{"formula": "h-BN-like Al₀.₈₃Sc₀.₁₇N with 16.7% Lu substitution on the cation sublattice, layers constrained to be planar", "case": "relaxed lattice parameters and positions (zero stress), one Al₃₂Sc₈Lu₈N₄₈ SQS, no configurational averaging", "xc": "r2SCAN+rVV10", "volume per cation site [Å³]": 22.58, "c/a ratio": 1.264}